With r²SCAN+rVV10, we obtain for ZrO2 with the monoclinic P21/c structure and dual cation substitution by Al (6.25%) and Ta (6.25%) (in-plane cell vectors of the polar phase's (001) plane scaled by 0% biaxial strain, own orientation of lowest energy, one special quasi-random Zr28Al2Ta2O64 cell) a mean Al bond length of 1.948 Å.